{"formula": "C", "sg": "Fd-3m", "case": "substitutional indium impurity (In_C), q = -1, defect density 1×10²⁰ cm⁻³, without phonon-carrier scattering", "xc": "HSE06 (partly with r2SCAN force constants) + T-matrix and Boltzmann transport", "remark": "the same calculation in r2SCAN missed its lab check on dopants that give free carriers; from a small supercell, whose images affect the defect strongly", "defect contribution to the mean phonon scattering rate at 4 THz [ns⁻¹]": 9.0, "defect contribution to the mean phonon scattering rate at 6 THz [ns⁻¹]": 990, "defect contribution to the mean phonon scattering rate at 8 THz [ns⁻¹]": 140, "defect contribution to the mean phonon scattering rate at 12 THz [ns⁻¹]": 62, "defect contribution to the mean phonon scattering rate at 16 THz [ns⁻¹]": 110, "defect contribution to the mean phonon scattering rate at 24 THz [ns⁻¹]": 120}
{"formula": "aqueous conversion of [Co(CO3)(H2O)4] (distorted octahedral, quartet, ligand bound by 2 O) to [Co(CO3)(H2O)5] (octahedral, quartet, ligand bound by 1 O)", "case": "balanced by liquid water; ligand, in any protonation state: carbonate", "xc": "LC-ωPBE-D3(BJ)/SMD//B3LYP-D4 with no outer waters", "remark": "not checked against measurements", "standard free energy change ΔG° at 25 °C [kJ mol⁻¹]": 16.6}
{"formula": "decomposition step of surface-bound cyclic CCCH2CH2CHCHCH2CH to cyclic CCCH2CHCHCHCH2CH plus adsorbed H on Rh(211)", "xc": "r2SCAN+rVV10//rev-vdW-DF2", "remark": "the same calculation in rev-vdW-DF2 missed its lab check; the slab's lower magnetic state isn't used", "forward barrier Ea,fwd, referenced to the adsorbed reactant [eV]": 0.71}
{"formula": "c-Si", "case": "substitutional indium impurity paired with an iron interstitial defect (In_Si–Fe_i), charge +1, spin 2, about Cs symmetry, nucleus: Si with 4 Si at 2.36 to 2.41 Å and 1 Fe at 2.83 Å, 2.83 Å from the atom with the most spin", "xc": "DD-PBE0 on HSE06 geometries", "N↑ − N↓ in the atom's Voronoi cell [electrons]": 0.015}
{"formula": "interstitial Li in amorphous Ta3N5", "case": "midgap Fermi level", "xc": "r2SCAN", "remark": "not checked against measurements; a learned potential made the glass", "lowest-energy charge state [e]": 1}
{"formula": "one Al atom on a free-standing h-BN monolayer with a four-atom vacancy (one N atom plus its three nearest neighbors removed)", "case": "adsorption site, 68-atom periodic sheet", "xc": "r2SCAN+rVV10", "HOMO energy relative to the vacuum level on the atom's side [eV]": -6.05, "LUMO level, with the atom-side vacuum level as zero [eV]": -4.95}
{"formula": "wet-etch reaction in which aqueous OH⁻ breaks the Ge-Ge bond of germanium modeled as a Ge(GeH3)2(OH)-GeH3 cluster", "case": "associative pathway, 3 additional explicit waters, etchant concentration 1 mol/L", "xc": "PBE0-D3(BJ)/SMD//B3LYP-D4", "remark": "this method missed its lab check; the change with temperature is unreliable; ωB97M-V's barriers for Ge and SiGe are far above those from measured etch rates", "base-10 logarithm of the per-bond Eyring rate in s⁻¹ at 80 °C and an etchant concentration of 1 mol L⁻¹": -1.0}
{"formula": "gas-phase dissociation Al(OMe)3⁺ (rearranged) → Al(OMe)2 + OCH3⁺ (rearranged)", "xc": "ωB97M-V//ωB97X-D3(BJ)", "remark": "not checked against measurements", "dissociation energy at 0 K [eV]": 3.09}
{"formula": "InGaZnO4 in a low-density amorphous state at 4.75 g/cm³", "case": "O atom (neighbours Zn at 2.10 Å (which has 4 O), In at 2.15 Å (5 O), In at 2.16 Å (3 O), In at 2.36 Å (6 O); 2.87 Å from the defect) at an O vacancy (charge +1; the missing O was bonded to 2 In and 1 Zn; nearest metals In at 2.0 Å, In at 2.5 Å, Zn at 2.7 Å, Ga at 3.3 Å and In at 3.6 Å)", "xc": "r2SCAN", "remark": "not checked against measurements; a learned potential made the glass; this form is never the stable one in HSE06", "¹⁷O isotropic hyperfine coupling constant [MHz]": -54.2, "¹⁷O HFC tensor principal value of least magnitude [MHz]": -40.6, "intermediate-magnitude principal value of the ¹⁷O hyperfine tensor [MHz]": -40.8, "largest-magnitude principal value of the ¹⁷O hyperfine tensor [MHz]": -81.2}
{"formula": "cleavage of the CCl2–I bond in gas-phase CCl2I", "xc": "r2SCAN-D4//ωB97X-D3(BJ)", "remark": "not checked against measurements", "0 K bond dissociation energy [eV]": 1.82}
{"formula": "reaction MoHCp2* → MoH(Cp)* + (Cp)* on Mo(110)", "xc": "harmonic transition-state theory on RPBE//rev-vdW-DF2", "remark": "the saddle has no imaginary mode on a rigid slab", "decadic logarithm of the forward rate coefficient in s⁻¹ at 200 °C": 11.1, "decadic logarithm of the forward rate coefficient in s⁻¹ at 300 °C": 11.5, "decadic logarithm of the forward rate coefficient in s⁻¹ at 400 °C": 11.7, "lg(k_rev/s⁻¹) at 300 °C, site-normalised, unit coverages": 11.1}
{"formula": "gas-phase reaction between TiF4 and SiH2 yielding the insertion product Ti(SiH2F)F3", "xc": "ωB97M-V//ωB97X-D3(BJ)", "remark": "this method missed its lab check on transition metals' reaction enthalpies", "298 K reaction enthalpy [kJ mol⁻¹]": -145.8, "reaction Gibbs energy ΔrG at 100 °C and 1 bar [kJ mol⁻¹]": -98.6, "reaction Gibbs energy ΔrG at 200 °C and 1 bar [kJ mol⁻¹]": -85.0, "reaction Gibbs energy ΔrG at 300 °C and 1 bar [kJ mol⁻¹]": -71.4, "reaction Gibbs energy ΔrG at 400 °C and 1 bar [kJ mol⁻¹]": -57.8}